First-principles data

HSE06 hybrid DFT predicts that La2CoRh3Pt6 (C2/m, #12) (remark: not the ground state; doubtful) has a ΔH_mix relative to LaRh2Pt3 (Cmmm) and LaCo2Pt3 (Cmmm) of -11.88 meV per atom.